non-crystalline Si₃N₄ with 4.3 surface NH₂ and 4.3 surface NH per square nanometer, isopropanol adsorbed, supercell area of 1.16 nm²
functional: transition-state theory on ωB97M-V//r2SCAN+rVV10
remark: not checked against measurements; one patch of a glass that a learned potential made; the slab has a lower form
Ea(molecular desorption, 250 °C) in the Arrhenius rate law: 0.78 eV
log10[k_des,mol (s⁻¹)] at 150 °C: 7.5
log10[k_des,mol (s⁻¹)] at 250 °C: 9.3
log10[k_des,mol (s⁻¹)] at 350 °C: 10.5
log10[k_des,mol (s⁻¹)] at 450 °C: 11.4

a-SiO₂ slab with 4.1 surface OH per nm², butyltrihydroxysilane adsorbed, supercell area of 1.45 nm²
functional: transition-state theory on HSE06-D3(BJ)//r2SCAN+rVV10
remark: not checked against measurements; one patch of a glass that a learned potential made; the slab has a lower form
Ea(molecular desorption, 250 °C) in the Arrhenius rate law: 1.37 eV
log10[k_des,mol (s⁻¹)] at 150 °C: 3.9
log10[k_des,mol (s⁻¹)] at 250 °C: 7.0
log10[k_des,mol (s⁻¹)] at 350 °C: 9.1
log10[k_des,mol (s⁻¹)] at 450 °C: 10.6

bare W(110), (cyclopentadienyl)tris(dimethylamido)hafnium adsorbed on a full inhibitor layer of hexanethiol (bound by HexSH → C6H13S* + ½ H2; 6.1 per nm²), less one molecule per cell,, 1.48 nm² cell
functional: transition-state theory on r2SCAN+rVV10
remark: not checked against measurements; the reference layer relaxed to a lower form; with estimated vibrations
Ea(molecular desorption, 250 °C) in the Arrhenius rate law: 0.66 eV
lg(A/s⁻¹) for desorption of the undissociated molecule, T = 250 °C: 19.1
log10[k_des,mol (s⁻¹)] at 150 °C: 11.2
log10[k_des,mol (s⁻¹)] at 250 °C: 12.7

Ru (0001), bare, tetrakis(dimethylamido)hafnium adsorbed on a full inhibitor layer of 1,3-dimethylimidazol-2-ylidene (bound by IMe → C5H7N2* + ½ H2; 3.8 per nm²), less one molecule per cell,, supercell area of 1.57 nm²
functional: transition-state theory on rev-vdW-DF2//r2SCAN+rVV10
remark: not checked against measurements; with estimated vibrations
Ea(molecular desorption, 250 °C) in the Arrhenius rate law: 0.74 eV
log10[k_des,mol (s⁻¹)] at 150 °C: 10.3
log10[k_des,mol (s⁻¹)] at 250 °C: 12.0
log10[k_des,mol (s⁻¹)] at 350 °C: 13.1